Computed values

Crystal & Symmetry & Case & Functional & Work function [eV] \\
\hline
NiAl4 & I4/m & (001) surface, 7.7 Å film & DFT-PBE & 4.15 \\
RuNiAl2 & P4/mmm & (110) surface, 10.5 Å film & DFT-PBEsol & 4.89 \\
WVO4 & Cmmm & (010) surface, 10.1 Å film & DFT-PBE & 5.32 \\
(001) B20 cobalt monogermanide surface & - & 4.6 Å thin film & DFT-PBE & 4.52 \\